First-principles data

According to LDA, Au3Co2NiO6 in C2/m (remark: not the ground state; doubtful: it includes the strain energy of another functional's geometry) has an excess enthalpy over a mechanical mixture of R-3m AuCoO2 and R-3m AuNiO2 of 4.181 meV per atom.